Simulation summary

Task: estimate the HSE06 hybrid DFT result for monoclinic Ni₄Ti₂Hf₂SiGe₃ [#8].
Answer: theoretical density 8.419 g cm⁻³, mean NN distance 2.422 Å, unit-cell parameter a 13.36 Å, lattice parameter b 4.019 Å, lattice constant c 6.961 Å and lattice angle β of the conventional cell 100.0 °

Q: What does r2SCAN meta-GGA give for NaCa2NSe [P4/mmm]?
A: The theoretical density is 3.155 g cm⁻³, the mean NN distance is 2.523 Å and the mean nearest-neighbour (NN) distance of sodium for a coordination number of 2 is 2.283 Å.

Task: estimate the r2SCAN meta-GGA result for tetragonal Ti₇NbMo₂Ni₂ intermetallic [#107].
Answer: theoretical density 6.620 g cm⁻³, mean NN distance 2.659 Å, unit-cell parameter a 4.411 Å, lattice constant c 19.01 Å, mean nearest-neighbour (NN) distance of titanium for a coordination number of 14 2.905 Å and mean nearest-neighbour (NN) distance of niobium for a coordination number of 14 2.900 Å

Q: What does HSE06 hybrid DFT give for orthorhombic zirconium titanium tin oxide Zr₂TiSnO₈ [#51]?
A: The theoretical density is 5.507 g cm⁻³, the mean NN distance is 2.026 Å, the unit-cell parameter a is 6.759 Å, the lattice parameter b is 3.164 Å, the lattice constant c is 13.45 Å and the mean nearest-neighbour (NN) distance of titanium for a coordination number of 6 is 1.995 Å.

Task: estimate the r2SCAN meta-GGA result for InGa4P3NSb [Cm].
Answer: theoretical density 5.010 g cm⁻³, mean NN distance 2.250 Å, unit-cell parameter a 12.77 Å, lattice parameter b 3.899 Å, lattice constant c 9.521 Å and lattice angle β of the conventional cell 119.5 °

Q: What does r2SCAN meta-GGA give for orthorhombic NbTaW₇ intermetallic [#42]?
A: The theoretical density is 17.62 g cm⁻³, the mean NN distance is 2.737 Å, the unit-cell parameter a is 3.195 Å, the lattice parameter b is 13.57 Å, the lattice constant c is 13.57 Å and the mean nearest-neighbour (NN) distance of tungsten for a coordination number of 8 is 2.764 Å.

Q: What does r2SCAN meta-GGA give for triclinic Co₃MoSiGe₃ [#1]?
A: The theoretical density is 8.385 g cm⁻³, the mean NN distance is 2.352 Å, the unit-cell parameter a is 4.668 Å, the lattice parameter b is 4.687 Å, the lattice constant c is 4.696 Å and the mean nearest-neighbour (NN) distance of silicon for a coordination number of 13 is 2.680 Å.

Q: What does r²SCAN+D3(BJ) give for orthorhombic InB₃N₃P [#38]?
A: The theoretical density is 2.386 g cm⁻³, the mean NN distance is 1.590 Å and the mean nearest-neighbour (NN) distance of indium for a coordination number of 5 is 2.347 Å.

Task: estimate the HSE06 hybrid DFT result for Zr3SnO8 [I-42m].
Answer: theoretical density 6.382 g cm⁻³, mean NN distance 2.031 Å, unit-cell parameter a 5.078 Å, lattice constant c 10.50 Å, mean nearest-neighbour (NN) distance of zirconium for a coordination number of 4 2.092 Å and mean nearest-neighbour (NN) distance of tin for a coordination number of 4 1.968 Å

Task: estimate the r2SCAN meta-GGA result for monoclinic CuPdCo₈Ni intermetallic [#8].
Answer: theoretical density 9.385 g cm⁻³, mean NN distance 2.430 Å, unit-cell parameter a 12.84 Å, lattice parameter b 3.586 Å, lattice constant c 5.546 Å and lattice angle β of the conventional cell 104.0 °

Q: What does r2SCAN meta-GGA give for orthorhombic V₂HfNb₃GeSi₂ [#38]?
A: The theoretical density is 7.921 g cm⁻³, the mean NN distance is 2.573 Å, the unit-cell parameter a is 3.511 Å, the lattice parameter b is 11.78 Å, the lattice constant c is 6.976 Å and the mean nearest-neighbour (NN) distance of hafnium for a coordination number of 12 is 2.897 Å.

Q: What does r²SCAN+D3(BJ) give for tetragonal barium calcium oxide BaCaO₂₀ [#139]?
A: The theoretical density is 2.474 g cm⁻³, the mean NN distance is 1.363 Å, the unit-cell parameter a is 8.161 Å, the lattice constant c is 10.02 Å, the mean nearest-neighbour (NN) distance of barium for a coordination number of 8 is 2.647 Å and the mean nearest-neighbour (NN) distance of calcium for a coordination number of 8 is 2.345 Å.

Q: What does DFT (PBEsol) give for monoclinic MnCu₃Fe₆Al₆ intermetallic [#5]?
A: The theoretical density is 6.673 g cm⁻³, the mean NN distance is 2.414 Å, the unit-cell parameter a is 4.926 Å, the lattice parameter b is 16.21 Å, the lattice constant c is 4.926 Å and the lattice angle β of the conventional cell is 110.0 °.

Q: What does r2SCAN meta-GGA give for orthorhombic Ga₄In₈Sb₉P₃ [#42]?
A: The theoretical density is 5.420 g cm⁻³, the mean NN distance is 2.598 Å, the unit-cell parameter a is 8.808 Å, the lattice parameter b is 8.844 Å, the lattice constant c is 37.54 Å and the mean nearest-neighbour (NN) distance of phosphorus for a coordination number of 4 is 2.529 Å.

Q: What does r2SCAN meta-GGA give for orthorhombic NbTaMo₇ intermetallic [#42]?
A: The theoretical density is 10.84 g cm⁻³, the mean NN distance is 2.711 Å, the unit-cell parameter a is 3.179 Å, the lattice parameter b is 13.47 Å, the lattice constant c is 13.53 Å and the mean nearest-neighbour (NN) distance of molybdenum for a coordination number of 8 is 2.749 Å.

Q: What does r2SCAN meta-GGA give for tetragonal Pt₂AuPd₅ intermetallic [#139]?
A: The theoretical density is 15.15 g cm⁻³, the mean NN distance is 2.788 Å, the unit-cell parameter a is 5.580 Å, the lattice constant c is 7.882 Å and the mean nearest-neighbour (NN) distance of palladium for a coordination number of 12 is 2.789 Å.

Q: What does r2SCAN meta-GGA give for SrS2O [Aea2]?
A: The theoretical density is 3.002 g cm⁻³, the mean NN distance is 1.943 Å, the unit-cell parameter a is 7.782 Å, the lattice parameter b is 7.646 Å, the lattice constant c is 6.238 Å and the mean S NN distance is 1.731 Å.

Q: What does rVV10 give for Ge2TeSe [P2/m]?
A: The theoretical density is 5.250 g cm⁻³, the mean NN distance is 2.659 Å, the mean nearest-neighbour (NN) distance of tellurium for a coordination number of 3 is 2.795 Å and the mean nearest-neighbour (NN) distance of selenium for a coordination number of 3 is 2.626 Å.

Task: estimate the DFT (PBEsol) result for monoclinic Be₈Rb₂As₅P [#10].
Answer: theoretical density 3.887 g cm⁻³, mean NN distance 2.360 Å, unit-cell parameter a 6.532 Å, lattice parameter b 3.772 Å, lattice constant c 11.46 Å and lattice angle β of the conventional cell 100.9 °

Q: What does r2SCAN meta-GGA give for rhombohedral copper gold indium antimonide Cu₃AuInSb [#160]?
A: The theoretical density is 10.31 g cm⁻³, the mean NN distance is 2.725 Å, the unit-cell parameter a is 5.186 Å, the lattice constant c is 12.95 Å, the mean nearest-neighbour (NN) distance of copper for a coordination number of 6 is 2.604 Å and the mean nearest-neighbour (NN) distance of gold for a coordination number of 6 is 2.627 Å.

Q: What does DFT (PBEsol) give for monoclinic In₂CdZnAgNaS₆ [#6]?
A: The theoretical density is 4.221 g cm⁻³, the mean NN distance is 2.430 Å, the unit-cell parameter a is 5.797 Å, the lattice parameter b is 4.006 Å, the lattice constant c is 12.38 Å and the lattice angle β of the conventional cell is 90.00 °.

Task: estimate the rev-vdW-DF2 result for SnGeZrF8 [Cm].
Answer: theoretical density 3.951 g cm⁻³, mean NN distance 2.019 Å, unit-cell parameter a 9.921 Å, lattice parameter b 7.501 Å, lattice constant c 5.146 Å and lattice angle β of the conventional cell 107.4 °

Q: What does r2SCAN meta-GGA give for trigonal copper aluminum gallium telluride Cu₃Al₂GaTe₆ [#157]?
A: The theoretical density is 5.414 g cm⁻³, the mean NN distance is 2.569 Å, the unit-cell parameter a is 7.382 Å, the lattice constant c is 7.019 Å, the mean nearest-neighbour (NN) distance of gallium for a coordination number of 4 is 2.709 Å and the mean nearest-neighbour (NN) distance of aluminum for a coordination number of 4 is 2.675 Å.

Task: estimate the DFT (PBEsol) result for monoclinic Sc₂CdMg₃Li₂Te₈ [#5].
Answer: theoretical density 4.107 g cm⁻³, mean NN distance 2.766 Å, unit-cell parameter a 9.094 Å, lattice parameter b 12.80 Å, lattice constant c 9.097 Å and lattice angle β of the conventional cell 90.01 °